{"formula": "Mn2CoGe", "sg": "P4/mmm", "xc": "HSE03", "remark": "doubtful: it relaxed to a cell whose proportions differ from the given one's by over 8%", "lowest optical phonon frequency at Γ (imaginary shown as negative) [1/cm]": 146.3}
{"formula": "triclinic C4H5N3S", "sg": "#2", "xc": "GLLB-SC", "electron band mass [m_e]": 2.39}
{"formula": "monoclinic CaRu2S5O", "sg": "#8", "case": "uniaxial strain ∥ [100]: +2%", "xc": "GGA-PBEsol", "electronic DOS in a window of about ±0.2 eV centered on the Fermi energy [states/eV per atom]": 0.358, "strain energy Es [meV per atom]": 1.761, "axial stress under uniaxial loading (tensile positive) [GPa]": 1.846}
{"formula": "orthorhombic NbRh5", "sg": "#65", "case": "-0.8% equibiaxial strain in (010)", "xc": "r²SCAN", "unit-cell parameter a [Å]": 3.823, "length of lattice vector b [Å]": 11.60, "lattice parameter c [Å]": 3.835, "D_calc [g/cm³]": 11.86, "mean nearest-neighbour distance [Å]": 2.688, "minimum first-shell distance around Nb [Å]": 2.687}